Calculated properties

adsorbed SiH3CH3 on CoSi(100) (mixed Co/Si termination, Co precoverage 20.5 nm⁻²), in-plane cell area 1.17 nm²
functional: rev-vdW-DF2
remark: a pose with a barely broken bond is lower; an adsorbed state may be short-lived; it may split as it lands
minimum bond length from adsorbed-species silicon to surface cobalt: 2.30 Å
minimum bond length from adsorbed-species hydrogen to surface cobalt: 1.54 Å
d(C–H) in the adsorbate: 1.10 Å
d(C–Si) in the adsorbate: 1.88 Å
longest intra-adsorbate Si-H bond length: 1.77 Å